First-principles data

| Formula | Symmetry | Functional | Result |
|---|---|---|---|
| VMnCAs | P-3m1 | r2SCAN | vanadium 3d density of states at the Fermi energy per eV per vanadium atom 0.64; manganese 3d density of states at the Fermi energy per eV per manganese atom 0.43; carbon 2p density of states at the Fermi energy per eV per carbon atom 0.081; arsenic 4s density of states at the Fermi energy per eV per arsenic atom 0.022; arsenic 4p density of states at the Fermi energy per eV per arsenic atom 0.16 |
| BaHfBr6 | C2/m | r²SCAN+rVV10 | in-plane effective electron mass m*e,∥ 1.3 m0; electron density-of-states effective mass 1.3 m0; CB effective density of states at 300 K 3.6e+19 cm^-3; CB1–CB2 separation 0.19 eV; hole mass 2.1 m0; hole mass mh along the layers 5.6 m0 |
| K3Sr2PuO6 | C2/m | r²SCAN+U | unsigned on-site spin magnetic moment (Pu, w/ SOC) 2.64 μB; net spin magnetic moment including spin–orbit interaction 2.84 μB per formula unit |
| C6H6ClCuNO3 | P-1 | r²SCAN+rVV10 | electron effective mass along a 16 m0 |